{"formula": "MoCr2InB4", "sg": "No. 47", "xc": "vdW-DF2", "density of states within about 0.2 eV of the Fermi energy [states/eV per atom]": 0.534}
{"formula": "IrGe", "sg": "No. 62", "xc": "vdW-DF2", "density of states within about 0.2 eV of the Fermi energy [states/eV per atom]": 0.490}
{"formula": "TaPt2", "sg": "Fd-3m", "xc": "LDA", "density of states within about 0.2 eV of the Fermi energy [states/eV per atom]": 0.980}
{"formula": "Tl2LiMnH6", "sg": "P-3m1", "xc": "r2SCAN+SOC", "density of states within about 0.2 eV of the Fermi energy [states/eV per atom]": 0.155, "max. atomic spin moment m_s [μB]": 2.082, "max. abs. orbital moment on a single atom [μB]": 0.019}
{"formula": "Ta2W3", "sg": "No. 166", "case": "-3% uniaxial strain parallel to [0001]", "xc": "r²SCAN", "density of states within about 0.2 eV of the Fermi energy [states/eV per atom]": 0.511, "strain-induced change in total energy [meV/atom]": 12.86, "stress along the uniaxial loading direction (positive for tension) [GPa]": -9.377}
{"formula": "CuIr7", "sg": "No. 225", "case": "(001) plane strained biaxially by -1%", "xc": "GGA-PBEsol", "density of states within about 0.2 eV of the Fermi energy [states/eV per atom]": 1.308, "strain-induced change in total energy [meV/atom]": 4.658, "mean in-plane stress σ_∥ (positive = tensile) [GPa]": -5.528}
{"formula": "Rh4Ir2In2BC", "sg": "No. 139", "xc": "HSE", "density of states within about 0.2 eV of the Fermi energy [states/eV per atom]": 0.397}
{"formula": "WRu3CoSi5", "sg": "P4mm", "case": "+2.4% biaxial strain in the (001) plane", "xc": "mBEEF", "density of states within about 0.2 eV of the Fermi energy [states/eV per atom]": 0.467}
{"formula": "Ag4Ni5", "sg": "No. 139", "xc": "LDA", "density of states within about 0.2 eV of the Fermi energy [states/eV per atom]": 1.221, "spin polarisation near the Fermi level [%]": -53.33, "max. atomic spin moment m_s [μB]": 0.535}
{"formula": "Ca4Se3", "sg": "No. 166", "xc": "optB86b-vdW", "density of states within about 0.2 eV of the Fermi energy [states/eV per atom]": 0.209}
{"formula": "ZrCu4Cd", "sg": "F-43m", "case": "on the lattice of ZrCu4Zn", "xc": "r2SCAN-L", "density of states within about 0.2 eV of the Fermi energy [states/eV per atom]": 0.232}
{"formula": "Ti2PdAuGa4", "sg": "No. 38", "xc": "r²SCAN", "density of states within about 0.2 eV of the Fermi energy [states/eV per atom]": 0.666}
{"formula": "La2Bi2In2O", "sg": "No. 139", "xc": "r²SCAN", "density of states within about 0.2 eV of the Fermi energy [states/eV per atom]": 0.527, "Voigt–Reuss–Hill shear modulus [GPa]": 13.73, "polycrystalline Young's modulus (Hill) [GPa]": 37.16, "C11 [GPa]": 53.10, "C12 [GPa]": 31.73, "C13 [GPa]": 29.12}
{"formula": "YLuAu6", "sg": "No. 25", "case": "-0.75% uniaxial strain parallel to [001]", "xc": "GGA-PBEsol", "density of states within about 0.2 eV of the Fermi energy [states/eV per atom]": 0.328, "strain-induced change in total energy [meV/atom]": 0.360, "stress along the uniaxial loading direction (positive for tension) [GPa]": -0.896}
{"formula": "MgYCu2", "sg": "Fm-3m", "xc": "GGA-PBEsol", "density of states within about 0.2 eV of the Fermi energy [states/eV per atom]": 0.793, "Fermi velocity averaged over the Fermi surface [10⁵ m/s]": 4.482, "Voigt–Reuss–Hill shear modulus [GPa]": 24.97, "polycrystalline Young's modulus (Hill) [GPa]": 67.68, "C11 [GPa]": 110.5, "C12 [GPa]": 61.54}
{"formula": "CoSn4", "sg": "No. 125", "case": "(001) plane strained biaxially by +0.5%", "xc": "HSE", "remark": "doubtful", "density of states within about 0.2 eV of the Fermi energy [states/eV per atom]": 0.250, "strain-induced change in total energy [meV/atom]": 0.767}
{"formula": "Hf3Sn", "sg": "No. 194", "xc": "r²SCAN", "density of states within about 0.2 eV of the Fermi energy [states/eV per atom]": 0.706}
{"formula": "NbIr3Ga2", "sg": "No. 123", "case": "at 5 GPa", "xc": "r2SCAN-L", "density of states within about 0.2 eV of the Fermi energy [states/eV per atom]": 0.286}
{"formula": "Ta2Nb2VN5", "sg": "No. 187", "case": "(0001) plane strained biaxially by +3%", "xc": "r²SCAN", "density of states within about 0.2 eV of the Fermi energy [states/eV per atom]": 0.085, "strain-induced change in total energy [meV/atom]": 42.84, "mean in-plane stress σ_∥ (positive = tensile) [GPa]": 20.95}
{"formula": "La2Ni3", "sg": "No. 64", "case": "+1% uniaxial strain parallel to [001]", "xc": "MS2", "density of states within about 0.2 eV of the Fermi energy [states/eV per atom]": 0.804}
{"formula": "Sn3CuO4", "sg": "No. 38", "xc": "rVV10", "density of states within about 0.2 eV of the Fermi energy [states/eV per atom]": 0.195}
{"formula": "SnSbO4", "sg": "No. 119", "case": "lattice parameters set to SnBiO4 values", "xc": "LAK", "density of states within about 0.2 eV of the Fermi energy [states/eV per atom]": 0.199}
{"formula": "Hg2Cd2STe3", "sg": "No. 47", "xc": "HSE", "density of states within about 0.2 eV of the Fermi energy [states/eV per atom]": 0.201}
{"formula": "BiMnF6", "sg": "R-3", "case": "on the lattice of BiRuF6", "xc": "r²SCAN", "density of states within about 0.2 eV of the Fermi energy [states/eV per atom]": 0.424, "spin polarisation near the Fermi level [%]": 100, "max. atomic spin moment m_s [μB]": 3.788}